Calculated properties

We ran rVV10 on MgGe3O4 in I4mm and found that its formation energy from the elements is -1.51 eV atom⁻¹.

When Al₄HfZrN₄ in P2/m is calculated with RPA@r2SCAN, the formation energy from the elements is -1.04 eV atom⁻¹.